Calculated properties

| Formula | Case | Method | Remark | Impurity segregation energy at its preferred segregation site, relative to its preferred site in bulk molybdenum (negative if bound) [eV] |
|---|---|---|---|---|
| Sc at the Σ17 (530)[001] symmetric tilt grain boundary in bcc Mo | 1.15 solute atoms per nm² | DFT (r2SCAN) | this method missed its lab check | -0.48 |